Formula; Space group; System; Theory; Remark; Result
rhombohedral Ir2Co5; R-3m; substitutional Rh on the Co site (site 2 of 3), 20% Rh substitution; optB88-vdW; -; "density of electronic states g(E) within roughly 0.4 eV on either side of the Fermi level 1.420 states/eV per atom; spin polarisation in the vicinity of the Fermi level -15.32 %; total spin magnetic moment of the cell 6.407 Bohr magnetons; maximum spin magnetic moment on a single atom 1.514 Bohr magnetons"
(010) monoclinic In2PAs surface; Cm; 10.6-Å-thick slab; HSE12; -; theoretical band gap 1.8 eV
(10-11) rhombohedral Y4SeS2 surface; R-3m; 6.6-Å-thick slab; GGA-PBEsol; -; density of electronic states g(E) within roughly 0.2 eV on either side of the Fermi level 0.944 states/eV per atom
monoclinic FeIr4Co3; C2/m; -; r²SCAN; -; "unit-cell edge length a 5.351 Å; unit-cell edge length b 5.353 Å; c-axis length 7.750 Å"
orthorhombic AlB2PAs2; Imm2; -; GGA-PBEsol; -; V/N 16 Å³ per atom
(100) monoclinic Nb2WMo6 surface; C2/m; 18.2-Å-thick slab; r²SCAN; -; surface energy 3.2 J m⁻²
tetragonal Sr2CaPd4Sb3; P-4m2; neutral vacancy on the Pd sublattice (site 3 of 3), 30-atom supercell, referenced to the pure elements; optB88-vdW; doubtful: it includes the strain energy of another functional's geometry; ΔEf 0.6 eV
tetragonal Cu2MnSbS4; I-42m; -; r²SCAN; -; "unit-cell edge length a 5.538 Å; c-axis length 10.83 Å"